the reaction CH3CH2CH3* → CH3CH2CH2* + H* on Ir(111) by harmonic transition-state theory on r2SCAN+rVV10//rev-vdW-DF2 (remark: the same calculation in rev-vdW-DF2 missed its lab check on barriers) -> log10 of the forward rate constant in s⁻¹ (200 °C) 7.5, log10 of the forward rate constant in s⁻¹ (300 °C) 8.3, log10 of the forward rate constant in s⁻¹ (400 °C) 8.9, log10 of the backward rate constant in s⁻¹ (300 °C, per site at unit coverages) 6.7, log10 of the reaction probability per collision from the gas (300 °C) -2.3
the reaction CH2NCH2* → CH2NCH* + H* on Mo/N-terminated β-Mo2N(001) by harmonic transition-state theory on RPBE//rev-vdW-DF2 (remark: the program warned about an electronic state) -> log10 of the forward rate constant in s⁻¹ (200 °C) 9.1, log10 of the forward rate constant in s⁻¹ (300 °C) 9.8, log10 of the forward rate constant in s⁻¹ (400 °C) 10.3, log10 of the backward rate constant in s⁻¹ (300 °C, per site at unit coverages) 7.4
reaction Mo(CH2CHCH2)Cp(CO)2* + H* → MoCp(CO)2* + CH3CHCH2* on Mo(111) by harmonic transition-state theory on r2SCAN+rVV10//rev-vdW-DF2 (remark: the same calculation in rev-vdW-DF2 missed its lab check on barriers; the path may rise further; only an estimate, as no saddle converged) -> log10 of the forward rate constant in s⁻¹ (200 °C, per site at unit coverages) 2.4, log10 of the forward rate constant in s⁻¹ (300 °C, per site at unit coverages) 4.4, log10 of the forward rate constant in s⁻¹ (400 °C, per site at unit coverages) 5.8, log10 of the backward rate constant in s⁻¹ (300 °C, per site at unit coverages) -6.9
reaction Al(C2H5)3Cl* + Ti(N(CH3)2)2Cl* → Ti(N(CH3)2)2(C2H5)Cl* + Al(C2H5)2Cl* on Al-terminated γ-TiAl(110) by harmonic transition-state theory on RPBE//rev-vdW-DF2 (remark: DFT didn't follow the whole path) -> log10 of the forward rate constant in s⁻¹ (200 °C, per site at unit coverages) -3.9, log10 of the forward rate constant in s⁻¹ (300 °C, per site at unit coverages) -1.0, log10 of the forward rate constant in s⁻¹ (400 °C, per site at unit coverages) 1.0, log10 of the backward rate constant in s⁻¹ (300 °C, per site at unit coverages) 4.6
loss of one I atom from adsorbed SiClI$_{2}$ to the surface, forming SiClI* and I*, on Si-terminated NbSi$_{2}$(10$\bar{1}$2) by harmonic transition-state theory on rev-vdW-DF2 (remark: this method missed its lab check on barriers) -> log10 of the forward rate constant in s⁻¹ (200 °C) 11.7, log10 of the forward rate constant in s⁻¹ (300 °C) 11.9, log10 of the forward rate constant in s⁻¹ (400 °C) 12.0, log10 of the backward rate constant in s⁻¹ (300 °C, per site at unit coverages) 7.3
reaction C2H6* → 2 CH3* on Si-terminated hexagonal MoSi2(10-11) by harmonic transition-state theory on optB88-vdW//rev-vdW-DF2 (remark: the same calculation in rev-vdW-DF2 missed its lab check on barriers; only an estimate, as no saddle converged) -> log10 of the forward rate constant in s⁻¹ (200 °C) -12.1, log10 of the forward rate constant in s⁻¹ (300 °C) -7.8, log10 of the forward rate constant in s⁻¹ (400 °C) -4.8, log10 of the backward rate constant in s⁻¹ (300 °C, per site at unit coverages) -10.9, log10 of the reaction probability per collision from the gas (300 °C) -19.2
surface reaction CHCHCHCHC(ads) + O(ads) → CHCCHCHC(ads) + OH(ads) on W(110) by harmonic transition-state theory on optB88-vdW//rev-vdW-DF2 (remark: the same calculation in rev-vdW-DF2 missed its lab check on barriers) -> log10 of the forward rate constant in s⁻¹ (200 °C, per site at unit coverages) -2.7, log10 of the forward rate constant in s⁻¹ (300 °C, per site at unit coverages) 0.1, log10 of the forward rate constant in s⁻¹ (400 °C, per site at unit coverages) 2.0, log10 of the backward rate constant in s⁻¹ (300 °C, per site at unit coverages) 4.3
AlF$_{2}$(a) → AlF(a) + F(a) on the Ru(0001) facet by harmonic transition-state theory on RPBE//rev-vdW-DF2 -> log10 of the forward rate constant in s⁻¹ (200 °C) 1.9, log10 of the forward rate constant in s⁻¹ (300 °C) 3.8, log10 of the forward rate constant in s⁻¹ (400 °C) 5.2, log10 of the backward rate constant in s⁻¹ (300 °C, per site at unit coverages) 10.9
decomposition of adsorbed Al(CH$_{3}$CH(CH$_{2}$)CH$_{3}$)3Cl to adsorbed Al(CH$_{3}$CH(CH$_{2}$)CH$_{3}$)2Cl and adsorbed CH$_{3}$CH(CH$_{2}$)CH$_{3}$ on Al$_{3}$Ti(110) with Al termination by harmonic transition-state theory on RPBE//rev-vdW-DF2 (remark: no saddle, as the path falls straight to the products) -> log10 of the forward rate constant in s⁻¹ (200 °C) 8.4, log10 of the forward rate constant in s⁻¹ (300 °C) 9.2, log10 of the forward rate constant in s⁻¹ (400 °C) 9.7, log10 of the backward rate constant in s⁻¹ (300 °C, per site at unit coverages) 7.1
elementary step CH$_{2}$NCH* → CHNCH* + H* at the Al/Ir-terminated (110) surface of IrAl by harmonic transition-state theory on RPBE//rev-vdW-DF2 -> log10 of the forward rate constant in s⁻¹ (200 °C) 8.8, log10 of the forward rate constant in s⁻¹ (300 °C) 9.5, log10 of the forward rate constant in s⁻¹ (400 °C) 10.1, log10 of the backward rate constant in s⁻¹ (300 °C, per site at unit coverages) 4.8
dissociation of adsorbed SiH$_{3}$OC(CF$_{3}$)(CHC(CF$_{3}$)(O)) into adsorbed SiH$_{2}$OC(CF$_{3}$)(CHC(CF$_{3}$)(O)) and an adsorbed H atom on the (111) surface of Cu by harmonic transition-state theory on optB88-vdW//rev-vdW-DF2 (remark: the same calculation in rev-vdW-DF2 missed its lab check on barriers; it probably has a faster way to split) -> log10 of the forward rate constant in s⁻¹ (200 °C) 9.6, log10 of the forward rate constant in s⁻¹ (300 °C) 10.0, log10 of the forward rate constant in s⁻¹ (400 °C) 10.4, log10 of the backward rate constant in s⁻¹ (300 °C, per site at unit coverages) 7.5, log10 of the reaction probability per collision from the gas (300 °C) -0.6
reaction Al(Me-amd)Cl* → Al(Me-amd)* + Cl* on Al-terminated RuAl(100), Me-amd: N,N'-dimethylacetamidinate by harmonic transition-state theory on RPBE//rev-vdW-DF2 -> log10 of the forward rate constant in s⁻¹ (200 °C) 7.8, log10 of the forward rate constant in s⁻¹ (300 °C) 8.9, log10 of the forward rate constant in s⁻¹ (400 °C) 9.6, log10 of the backward rate constant in s⁻¹ (300 °C, per site at unit coverages) 10.4
dissociation step *CH$_{2}$OH → *CH$_{2}$ + *OH on the (111) facet of NiSi terminated by both Ni and Si by harmonic transition-state theory on RPBE//rev-vdW-DF2 -> log10 of the forward rate constant in s⁻¹ (200 °C) 6.5, log10 of the forward rate constant in s⁻¹ (300 °C) 7.7, log10 of the forward rate constant in s⁻¹ (400 °C) 8.5, log10 of the backward rate constant in s⁻¹ (300 °C, per site at unit coverages) -7.3
the reaction AlH(N(CH3)2)2* → Al(N(CH3)2)2* + H* on Al-terminated θ-CuAl2(001) by harmonic transition-state theory on rev-vdW-DF2 (remark: this method missed its lab check on barriers) -> log10 of the forward rate constant in s⁻¹ (200 °C) 5.9, log10 of the forward rate constant in s⁻¹ (300 °C) 7.4, log10 of the forward rate constant in s⁻¹ (400 °C) 8.4, log10 of the backward rate constant in s⁻¹ (300 °C, per site at unit coverages) 10.2, log10 of the reaction probability per collision from the gas (300 °C) 0.0
surface reaction Al(CH$_{3}$)$_{2}$ClF* + RhF$_{5}$* ⟶ Rh(CH$_{3}$)F$_{5}$* + Al(CH$_{3}$)ClF* on the Al/Rh-terminated RhAl(110) slab by harmonic transition-state theory on optB88-vdW//rev-vdW-DF2 (remark: the same calculation in rev-vdW-DF2 missed its lab check on barriers; only an estimate, as no saddle converged; further bonds break past the saddle) -> log10 of the forward rate constant in s⁻¹ (200 °C, per site at unit coverages) 1.1, log10 of the forward rate constant in s⁻¹ (300 °C, per site at unit coverages) 3.1, log10 of the forward rate constant in s⁻¹ (400 °C, per site at unit coverages) 4.5, log10 of the backward rate constant in s⁻¹ (300 °C, per site at unit coverages) 13.1
the reaction Al(CH3)2* + TaI5* → Al(CH3)2I* + TaI4* on Al-terminated Al3Ta(110) by harmonic transition-state theory on r2SCAN+rVV10//rev-vdW-DF2 (remark: the same calculation in rev-vdW-DF2 missed its lab check on barriers; a lower minimum lies just before the saddle; further bonds break past the saddle) -> log10 of the forward rate constant in s⁻¹ (200 °C, per site at unit coverages) 13.0, log10 of the forward rate constant in s⁻¹ (300 °C, per site at unit coverages) 13.1, log10 of the forward rate constant in s⁻¹ (400 °C, per site at unit coverages) 13.1
reaction Rh(C2H4)2(Cp)* + O* → Rh(C2H4)2* + cyclo[CH(O)CHCHCHCH]* on Rh(211) by harmonic transition-state theory on r2SCAN+rVV10//rev-vdW-DF2 (remark: the same calculation in rev-vdW-DF2 missed its lab check on barriers; the barrier may be far too high, as the path may not begin at the reactant's lowest pose; only an estimate, as no saddle converged; the slab's lower magnetic state isn't used) -> log10 of the forward rate constant in s⁻¹ (200 °C, per site at unit coverages) 5.0, log10 of the forward rate constant in s⁻¹ (300 °C, per site at unit coverages) 6.5, log10 of the forward rate constant in s⁻¹ (400 °C, per site at unit coverages) 7.5
SiClI$_{3}$* dissociation to SiI$_{3}$* + Cl* over Si-terminated TiSi(210) (lattice constants b < c < a) by harmonic transition-state theory on r2SCAN+rVV10//rev-vdW-DF2 (remark: the same calculation in rev-vdW-DF2 missed its lab check on barriers; an adsorbate has partly split; an earlier saddle may be higher; it probably has a faster way to split; no saddle was found on the path) -> log10 of the forward rate constant in s⁻¹ (200 °C) 11.3, log10 of the forward rate constant in s⁻¹ (300 °C) 11.7, log10 of the forward rate constant in s⁻¹ (400 °C) 12.0, log10 of the backward rate constant in s⁻¹ (300 °C, per site at unit coverages) 6.4
Ta(CH$_{3}$O)(NH)(a) + H(a) → Ta(NH)(a) + CH$_{3}$OH(a) on an ε-TaN(10$\bar{1}$1) slab terminated by N atoms by harmonic transition-state theory on r2SCAN+rVV10//rev-vdW-DF2 (remark: the same calculation in rev-vdW-DF2 missed its lab check on barriers; only an estimate, as no saddle converged) -> log10 of the forward rate constant in s⁻¹ (200 °C, per site at unit coverages) -15.3, log10 of the forward rate constant in s⁻¹ (300 °C, per site at unit coverages) -10.2, log10 of the forward rate constant in s⁻¹ (400 °C, per site at unit coverages) -6.6, log10 of the backward rate constant in s⁻¹ (300 °C, per site at unit coverages) 9.6
the reaction Ni(acac)2* → Ni(CH3C(O)CC(CH3)O)(acac)* + H* on Al/Ni-terminated NiAl(110) precovered with 1.2 acac per nm², 1.64 nm² cell, acac: acetylacetonate by harmonic transition-state theory on optB88-vdW//rev-vdW-DF2 (remark: the same calculation in rev-vdW-DF2 missed its lab check on clean surfaces' barriers; may be too fast, as any rise to the separated fragments isn't counted) -> log10 of the forward rate constant in s⁻¹ (200 °C) -5.0, log10 of the forward rate constant in s⁻¹ (300 °C) -2.2, log10 of the forward rate constant in s⁻¹ (400 °C) -0.3
loss of one H atom from adsorbed SiH$_{2}$CH$_{3}$ to the surface, forming SiHCH$_{3}$* and H*, on Si-terminated TaSi$_{2}$(10$\bar{1}$2) by harmonic transition-state theory on optB88-vdW//rev-vdW-DF2 (remark: the same calculation in rev-vdW-DF2 missed its lab check on barriers; further bonds break past the saddle) -> log10 of the forward rate constant in s⁻¹ (200 °C) 12.8, log10 of the forward rate constant in s⁻¹ (300 °C) 12.9, log10 of the forward rate constant in s⁻¹ (400 °C) 12.9
the reaction Co(Cp)* → Co* + (Cp)* on Si-terminated CoSi2(111) by harmonic transition-state theory on RPBE//rev-vdW-DF2 -> log10 of the forward rate constant in s⁻¹ (200 °C) -2.5, log10 of the forward rate constant in s⁻¹ (300 °C) 0.1, log10 of the forward rate constant in s⁻¹ (400 °C) 2.0, log10 of the backward rate constant in s⁻¹ (300 °C, per site at unit coverages) 11.3
reaction Ti(N(CH3)2)2(NH)Cl* → Ti(N(CH3)2)2Cl* + NH* on N/Ti-terminated TiN(100) by harmonic transition-state theory on optB88-vdW//rev-vdW-DF2 (remark: the same calculation in rev-vdW-DF2 missed its lab check on barriers) -> log10 of the forward rate constant in s⁻¹ (200 °C) -14.5, log10 of the forward rate constant in s⁻¹ (300 °C) -9.6, log10 of the forward rate constant in s⁻¹ (400 °C) -6.1, log10 of the backward rate constant in s⁻¹ (300 °C, per site at unit coverages) 7.0
CH$_{3}$OH(ads) → CH$_{3}$(ads) + OH(ads) on Ni(111) by harmonic transition-state theory on optB88-vdW//rev-vdW-DF2 (remark: the same calculation in rev-vdW-DF2 missed its lab check on barriers) -> log10 of the forward rate constant in s⁻¹ (200 °C) -3.6, log10 of the forward rate constant in s⁻¹ (300 °C) -0.7, log10 of the forward rate constant in s⁻¹ (400 °C) 1.3, log10 of the backward rate constant in s⁻¹ (300 °C, per site at unit coverages) -6.0, log10 of the reaction probability per collision from the gas (300 °C) -11.6